Computed values

Task: estimate the r²SCAN+rVV10 result for C28H32N6 (P-1, no. 2).
Answer: electron effective mass in a direction tilted 6 degrees from the a axis 5.3 m_e, electron effective mass along a direction 5° from the reciprocal axis c* 8.1 m_e and effective mass of electrons (14° from the normal to the a–c plane) 13 m_e

Task: estimate the r²SCAN+rVV10 result for IrSI (Pmmn, no. 59).
Answer: avg. Bader vol. (Ir) 16.9 Å³, avg. Bader vol. (S) 17.8 Å³ and avg. Bader vol. (I) 39.8 Å³

Task: estimate the r2SCAN meta-GGA result for TaNb4S8 (P63/mmc).
Answer: ρλ product along the least favorable axis 113 ×10⁻¹⁶ Ω m² and charge-current spin polarization Pj 18 %

Task: estimate the r²SCAN shifted to the HSE06 gap+SOC result for Li6CaI8 (Fm-3m, no. 225).
Answer: energy at which direct absorption first reaches 10 per micrometre 5.40 eV, direct optical absorption coefficient α at λ = 589 nm 0.00 per μm and limiting efficiency of a 0.5-micrometre-thick solar cell based on the direct absorption spectrum 0.0 %

Q: What does r²SCAN+U give for Sr3Ti2VO9 (C2/m)?
A: The B/G is 1.56, the longitudinal sound velocity vL is 8.07 km/s, the shear-wave speed cs is 4.75 km/s, the mean acoustic wave velocity is 5.26 km/s, the Debye temperature is 688 K and the minimum lattice thermal conductivity is 1.9 W/m·K.

Task: estimate the r2SCAN meta-GGA result for Na3GaS3 (P2_1/c, no. 14).
Answer: C46 4.7 GPa

Task: estimate the r²SCAN+rVV10 result for C24H27N3O8SZn (P1).
Answer: C24 -13.3 GPa, C25 0.2 GPa, C26 -3.4 GPa, C34 -22.4 GPa, C35 0.0 GPa and C36 -3.7 GPa

Task: estimate the r2SCAN meta-GGA result for Hf4Ru12C3 (P4/mmm, no. 123).
Answer: avg. Bader vol. (Hf) 12.3 Å³, avg. Bader vol. (Ru) 15.8 Å³ and avg. Bader vol. (C) 7.4 Å³

Task: estimate the r2SCAN meta-GGA result for La2Au3Ga5 (Ibam).
Answer: unscreened Drude plasma energy 4.01 eV, lowest principal unscreened plasma frequency 3.63 eV, lowest plasmon energy ħω_pl 13.34 eV, LSPR quality factor −ε′/ε″ (λ = 633 nm) 0.08, solar absorptance αs (opaque) 40 % and daylight transmittance of a 10 nm film 26 %

Q: What does r2SCAN meta-GGA give for Mn2ZnIn (P4/mmm)?
A: The ρλ product along the least favorable axis is 36.8 ×10⁻¹⁶ Ω m².

Task: estimate the r2SCAN meta-GGA result for ZnTeO3 (P2_1/c, no. 14).
Answer: energy separation between the two highest valence bands 0.00 eV

Q: What does r²SCAN+U give for ZnSnVF6 (P-31c, no. 163)?
A: The absolute local spin moment on V including SOC is 2.28 Bohr magnetons and the net spin moment μS from a spin-orbit calculation is 3.00 μB per formula unit.